Calculated properties

With DFT (PBEsol), we obtain for La2AgCuSi2 (space group P-6m2) a D(E) averaged from about 0.2 eV below to about 0.2 eV above E$_F$ of 0.502 states/eV per atom, a Voigt–Reuss–Hill shear modulus of 44.20 GPa, a Young's modulus (Voigt–Reuss–Hill average) of 113.3 GPa, a second-order elastic constant C$_{11}$ of 165.6 GPa, a second-order elastic constant C$_{12}$ of 56.53 GPa and a second-order elastic constant C$_{13}$ of 64.59 GPa.
With HISS+SOC, we obtain for LuZr$_3$ (space group P-6m2) a D(E) averaged from about 0.2 eV below to about 0.2 eV above E$_F$ of 0.718 states/eV per atom and an average electron speed at the Fermi level of 3.427 10⁵ m/s.
With BEEF-vdW, we obtain for MoAlB$_4$ (space group Immm) a D(E) averaged from about 0.2 eV below to about 0.2 eV above E$_F$ of 0.312 states/eV per atom.
With AM05, we obtain for Au$_3$AgZn$_2$ (space group P4/mmm) (keeping the Au$_3$AgCu$_2$ lattice) a D(E) averaged from about 0.2 eV below to about 0.2 eV above E$_F$ of 0.295 states/eV per atom.